Compound  Space group  Functional  Result
K2TiTeO6  Fm-3m, No. 225  SevenNet-0 (machine-learned potential)  modulus of rigidity (Hill average) 101.6 GPa; Hill-averaged Young's modulus 246.8 GPa; C11 287.5 GPa; C12 72.73 GPa; C44 97.90 GPa; Voigt-Reuss-Hill Poisson ratio ν_VRH 0.215
PdCuZnAl  P4mm, No. 99  PET-OMat-S (machine-learned potential)  modulus of rigidity (Hill average) 38.78 GPa; Hill-averaged Young's modulus 105.4 GPa; C11 142.0 GPa; C12 117.6 GPa; C13 115.4 GPa; C33 141.9 GPa
AgCuAl2Te4  I-42m, No. 121  PET-OMAD-S (machine-learned potential)  modulus of rigidity (Hill average) 18.03 GPa; Hill-averaged Young's modulus 48.50 GPa; C11 67.10 GPa; C12 46.11 GPa; C13 43.61 GPa; C33 68.71 GPa
HfZrRu2Bi2  P-4m2, No. 115  PET-OMAD-S (machine-learned potential)  modulus of rigidity (Hill average) 28.49 GPa; Hill-averaged Young's modulus 79.63 GPa; C11 165.5 GPa; C12 122.3 GPa; C13 99.49 GPa; C33 191.2 GPa
Ga2Al2As3P  Cmm2, No. 35  r2SCAN  modulus of rigidity (Hill average) 47.99 GPa; Hill-averaged Young's modulus 119.5 GPa; Voigt-Reuss-Hill Poisson ratio ν_VRH 0.245; empirical Vickers hardness estimate 7.247 GPa; longitudinal wave velocity of the polycrystalline aggregate 5.813 km/s
InSc3N2As2  P3m1, No. 156  PET-MAD-S 1.6 (machine-learned potential)  modulus of rigidity (Hill average) 12.22 GPa; Hill-averaged Young's modulus 34.94 GPa; C11 101.4 GPa; C12 64.86 GPa; C13 68.33 GPa; C33 163.7 GPa
NaRhTe2  R-3m  PBEsol  modulus of rigidity (Hill average) 21.58 GPa; Hill-averaged Young's modulus 55.80 GPa; C11 105.9 GPa; C12 36.70 GPa; C13 27.46 GPa
ZrNi2Sn  P63/mmc, No. 194  MACE-MPA-0 (machine-learned potential)  modulus of rigidity (Hill average) 77.05 GPa; Hill-averaged Young's modulus 199.5 GPa; C11 278.2 GPa; C12 135.5 GPa; C13 87.75 GPa; C33 281.7 GPa